Simulation summary

formula; symmetry; theory; result
tetragonal zircon bismuth vanadium tetraoxide; -; r2SCAN+rVV10; "pressure dependence of the mean index of refraction d⟨n⟩/dP 5.36 10⁻³ per GPa; stress-optical constant C_max 42.33 per TPa; max. AOFM for longitudinal acoustic waves 9.03 10⁻¹⁵ s³/kg; maximum n⁷p²/(ρv) for Brillouin scattering 448 10⁻⁹ m² s/kg"
Li2ZnGeO4; Pmn21; PBEsol; "pressure dependence of the mean index of refraction d⟨n⟩/dP 1.33 10⁻³ per GPa; stress-optical constant C_max 3.68 per TPa; max. AOFM for longitudinal acoustic waves 0.60 10⁻¹⁵ s³/kg; maximum n⁷p²/(ρv) for Brillouin scattering 25.2 10⁻⁹ m² s/kg"
Ca2Pb3Si3O11; P-6, no. 174; r2SCAN+rVV10; "pressure dependence of the mean index of refraction d⟨n⟩/dP 15.96 10⁻³ per GPa; stress-optical constant C_max 4.89 per TPa; max. AOFM for longitudinal acoustic waves 11.81 10⁻¹⁵ s³/kg; maximum n⁷p²/(ρv) for Brillouin scattering 225 10⁻⁹ m² s/kg"
Ba2ErPaO6; C2/m, no. 12; r2SCAN+rVV10; "pressure dependence of the mean index of refraction d⟨n⟩/dP 1.99 10⁻³ per GPa; stress-optical constant C_max 11.4 per TPa; max. AOFM for longitudinal acoustic waves 1.15 10⁻¹⁵ s³/kg; maximum n⁷p²/(ρv) for Brillouin scattering 102.2 10⁻⁹ m² s/kg"
ordered CsBr0.5Cl2.5; P21/m, no. 11; r2SCAN+rVV10; "pressure dependence of the mean index of refraction d⟨n⟩/dP 54.36 10⁻³ per GPa; max. AOFM for longitudinal acoustic waves 134.08 10⁻¹⁵ s³/kg; maximum n⁷p²/(ρv) for Brillouin scattering 1572.9 10⁻⁹ m² s/kg"
KMgP7; P212121, no. 19; r2SCAN; "pressure dependence of the mean index of refraction d⟨n⟩/dP 79.35 10⁻³ per GPa; stress-optical constant C_max 48.77 per TPa; max. AOFM for longitudinal acoustic waves 119.53 10⁻¹⁵ s³/kg; maximum n⁷p²/(ρv) for Brillouin scattering 2819.8 10⁻⁹ m² s/kg"
KGeNbO5; P-1, no. 2; r2SCAN+rVV10; "pressure dependence of the mean index of refraction d⟨n⟩/dP 11.12 10⁻³ per GPa; stress-optical constant C_max 13.9 per TPa; max. AOFM for longitudinal acoustic waves 37.50 10⁻¹⁵ s³/kg; maximum n⁷p²/(ρv) for Brillouin scattering 872 10⁻⁹ m² s/kg"
KTl2LaS3; P21/m, no. 11; r2SCAN+rVV10; "pressure dependence of the mean index of refraction d⟨n⟩/dP 83.96 10⁻³ per GPa; max. AOFM for longitudinal acoustic waves 659.00 10⁻¹⁵ s³/kg; maximum n⁷p²/(ρv) for Brillouin scattering 3224 10⁻⁹ m² s/kg"
CaLu2O4; Pnma, no. 62; r2SCAN; "pressure dependence of the mean index of refraction d⟨n⟩/dP 2.94 10⁻³ per GPa; stress-optical constant C_max 1.96 per TPa; max. AOFM for longitudinal acoustic waves 1.22 10⁻¹⁵ s³/kg; maximum n⁷p²/(ρv) for Brillouin scattering 40.7 10⁻⁹ m² s/kg"
CdZn3B6O13; R3m, no. 160; r2SCAN; "pressure dependence of the mean index of refraction d⟨n⟩/dP -0.40 10⁻³ per GPa; stress-optical constant C_max 3.98 per TPa; max. AOFM for longitudinal acoustic waves 0.26 10⁻¹⁵ s³/kg; maximum n⁷p²/(ρv) for Brillouin scattering 4.0 10⁻⁹ m² s/kg"
NaAgZnSiS4; Pc, no. 7; r2SCAN+rVV10; "pressure dependence of the mean index of refraction d⟨n⟩/dP 7.90 10⁻³ per GPa; stress-optical constant C_max 33.3 per TPa; max. AOFM for longitudinal acoustic waves 7.04 10⁻¹⁵ s³/kg; maximum n⁷p²/(ρv) for Brillouin scattering 320.2 10⁻⁹ m² s/kg"
Li5PbBi5ZnCl24; I-4; r2SCAN+rVV10; "pressure dependence of the mean index of refraction d⟨n⟩/dP 11.80 10⁻³ per GPa; max. AOFM for longitudinal acoustic waves 12.39 10⁻¹⁵ s³/kg; maximum n⁷p²/(ρv) for Brillouin scattering 284.1 10⁻⁹ m² s/kg"
NaCuInAlTe4; I-4, no. 82; r2SCAN+rVV10; "pressure dependence of the mean index of refraction d⟨n⟩/dP -11.26 10⁻³ per GPa; stress-optical constant C_max 73.4 per TPa; max. AOFM for longitudinal acoustic waves 51.44 10⁻¹⁵ s³/kg; maximum n⁷p²/(ρv) for Brillouin scattering 247.2 10⁻⁹ m² s/kg"
Tl5SrTiTaSe8; P2, no. 3; r2SCAN+rVV10; "pressure dependence of the mean index of refraction d⟨n⟩/dP 61.44 10⁻³ per GPa; max. AOFM for longitudinal acoustic waves 240.34 10⁻¹⁵ s³/kg; maximum n⁷p²/(ρv) for Brillouin scattering 3079 10⁻⁹ m² s/kg"